ferroelectric RDP (H2O4PRb)
functional: DFT (r2SCAN)
mass density: 2.85 g/cm^3
energy above the convex hull of competing phases: -17 meV atom⁻¹
atomisation energy per atom: 4.48 eV atom⁻¹
experiment: H2O4PRb (I-42d): density = 2.805 g/cm³ (single crystal)

lead gallium sulfide (PbGa2S4) (space group I4)
functional: hybrid DFT (HSE06)
theoretical E_g: 3.14 eV
experiment: PbGa2S4 (orthorhombic, Fddd): band gap = 2.38 eV